DFT results

formula & symmetry & functional & bulk elastic modulus [GPa] \\
\hline
Na$_2$Si$_2$O$_5$ & Pccn, No. 56 & DFT (r2SCAN) & 52 \\